Task: estimate the GLLB-SC result for MoWS2Se2 (P2/m).
Answer: harmonic average of the effective mass of holes over crystal directions 0.939 m0

Task: estimate the PBEsol result for MgCdHgTe3 (Cm).
Answer: bulk modulus 39 GPa